With r2SCAN meta-GGA, we obtain for Pd2Pt3Sn2 [C2/m] a V/N of 18 Å^3/atom.